Computed values

According to r2SCAN, BaZnSb<sub>2</sub>O<sub>5</sub> (P4mm, No. 99) has a density of 6.04 g/cm3, a signed distance to the hull of all other phases (positive above) of 149 meV per atom and an atomisation energy per atom of 4.29 eV atom⁻¹. According to r2SCAN, K<sub>2</sub>HfO<sub>3</sub> (Pnma, No. 62) has a ΔH<sub>f</sub> of -2.72 eV atom⁻¹. According to r2SCAN, Nb<sub>12</sub>WMn<sub>3</sub> (Fm-3, No. 202) has a net spin moment of 0.41 μ_B/atom. According to r2SCAN+rVV10, AuSbS<sub>3</sub> (P2<sub>1</sub>/m, No. 11) has a density of 6.09 g/cm3, a signed distance to the hull of all other phases (positive above) of 20 meV per atom and an atomisation energy per atom of 3.34 eV atom⁻¹.